Computed values

Compound	Symmetry	System	Functional	Remark	Result
triclinic AgGaP2Se2S4	P1, no. 1	-	rVV10	-	mean electron effective mass 0.23 electron masses
rhombohedral Ba2CuZn	R3m, no. 160	pressurized to 1.5 GPa	HSE06 hybrid DFT	-	density of states within about 0.2 eV of the Fermi level 0.750 states/eV per atom; mean Fermi velocity 4.291 10⁵ m/s
triclinic Al5Ge3	P1, no. 1	-	HISS+SOC	doubtful: it relaxed to a cell whose proportions differ from the given one's by over 8%	calculated band gap 0.00 eV
tetragonal VZrCrRu	P4mm, no. 99	with the lattice vectors of TaZrCrRu	DFT (PBEsol)	-	net magnetic moment 0.14 μB per atom
SrLuCuSe2S	Cmc21	-	HSE06 hybrid DFT	-	calculated band gap 2.07 eV
orthorhombic Li2AgAuTiS4	I222, no. 23	-	r2SCAN meta-GGA	-	hole mass (harmonic mean over directions) 0.711 m_e; highest zone-centre vibration of the computed cell 411.6 cm⁻¹
orthorhombic NbCoNiSi2	F222, no. 22	-	rMS-RPBEl	doubtful	volume 12.7 Å³ per atom
cubic Au3TaTe4	P-43m, no. 215	-	DFT (PBEsol)	-	volume 29.8 Å³ per atom